Nb migration by the vacancy mechanism in rutile GeO2 in P42/mnm (path: the lowest for long-range travel along one line, on Ge's site, paired with a vacancy of Ge, charge -3) was studied in PBEsol (remark: a rival form or path lies close; not checked against measurements), where its migration volume (positive if pressure raises the barrier) equals 7.5 Å³, its slope of the migration barrier with tensile biaxial strain in the (001) plane equals -152 meV/%, its slope of the migration barrier with tensile strain under uniaxial stress along [100] (minimum over orientations) equals -52 meV/% and its slope of the migration barrier with tensile strain under uniaxial stress along [100] (maximum over orientations) equals -24 meV/%.